DFT results

[GGA-PBEsol] NaAg3Cl3Br (P4/mmm): formation energy = -0.75 eV per atom
[HSE03] BaLaZn3In (P3m1) (remark: without LO-TO splitting): highest optical phonon frequency at Γ = 163 cm⁻¹